Simulation summary

Cs2Na2Se4Th [C2/m] | r²SCAN+rVV10 | EFG tensor eigenvalue Vzz for Cs: -3.13 ×10²¹ V/m² | electric field gradient asymmetry η at the cesium nucleus: 0.63 | absolute value of the nuclear quadrupole coupling constant of cesium: 0.260 MHz | position of the highest-frequency peak in the cesium NQR spectrum: 0.053 MHz | EFG tensor eigenvalue Vzz for Na: 0.36 ×10²¹ V/m² | electric field gradient asymmetry η at the sodium nucleus: 0.35
CMg2Y3 [Cmmm] | r²SCAN | lightness in the CIE L*a*b* color space: 76 | a* value: 2 | CIELAB yellow-blue coordinate b*: 9 | CIELAB chroma C*: 10